formula & space group & expt. & method & remark & ΔEf [eV atom⁻¹] \\
\hline
Rh3PtAl4 & Pmmm & - & HSE & - & -1.28 \\
MnRe2FeB4 & Pm & - & PET-OMat-S (machine-learned potential) & - & -0.30 \\
BeCu2 & I4/mmm & - & PET-OMat-S (machine-learned potential) & - & -0.08 \\
B5N2P2As & I-4m2 & - & HSE & - & -0.18 \\
antifluorite disodium selenide & - & formation enthalpy = -337.7 kJ/mol (single crystal, 298.15 K, average of two measurements, solution calorimetry) & GGA-PBEsol & - & -1.04 \\
EuNi3 & R-3m & - & SevenNet-0 (machine-learned potential) & - & -0.14 \\
CaAgGa2Si & Imm2 & - & PET-OMat-S (machine-learned potential) & - & -0.31 \\
Hf2RuN3 & Immm & - & rev-vdW-DF2 & doubtful: it includes the strain energy of another functional's geometry & -1.23 \\
magnesium hexafluorostannate & Fm-3m & - & HSE & - & -3.05 \\
SrYNO & P4/mmm & - & WC & - & -2.18 \\
Ti5NbN6 & P-3m1 & - & GGA-PBEsol & - & -1.80 \\
Au5Ni & P4/mmm & - & MACE-MPA-0 (machine-learned potential) & - & 0.03 \\
RbNa2AgO2 & Pnnm & - & optB88-vdW & doubtful: it includes the strain energy of another functional's geometry & -1.22 \\
ZrV2N & P4/nmm & - & LDA & doubtful: it includes the strain energy of another functional's geometry & -1.05 \\
La4SnSeS2 & I-4m2 & - & PET-OMat-S (machine-learned potential) & - & -1.74 \\
Ca4Au2BiP & P2/m & - & GGA-PBEsol & - & -0.87 \\
NaSnSb & R3m & - & LDA & - & -0.23 \\
Sr2AsCl & R-3m & - & r2SCAN+rVV10 & - & -1.99 \\
SrB2S4 & Cccm & - & LDA & doubtful: it includes the strain energy of another functional's geometry & -1.08 \\
Li5Pd & P-62m & - & MACE-MPA-0 (machine-learned potential) & - & -0.20 \\
Hf2ZrVN2 & Pm & - & revTPSS & doubtful: it includes the strain energy of another functional's geometry & -1.18 \\
SrNiPtZn2 & Cmcm & - & r²SCAN & - & -0.46 \\
InAuO2 & P63/mmc & - & N12 & - & -0.96 \\
BaAlF6 & Fm-3m & - & LDA & - & -3.43 \\
CoIrGe2 & Pmc21 & - & HSE & - & -0.23 \\
ScAl2Si & I4/mmm & - & GGA-PBEsol & - & -0.46 \\
IrRhIn2 & P4/mmm & - & GGA-PBEsol & - & -0.24 \\
SrNiSiN & P4/nmm & - & LDA & doubtful: it includes the strain energy of another functional's geometry & -0.98 \\
MgAl2S4 & R-3m & - & rev-vdW-DF2 & - & -1.33 \\
NaRhSSe & R3m & - & MS2 & doubtful: it includes the strain energy of another functional's geometry & -0.81 \\
TaW3 & P4/nmm & - & r2SCAN+rVV10+SOC & - & -0.09 \\
LiZn2GaSe4 & I-42m & - & HSE & - & -0.96 \\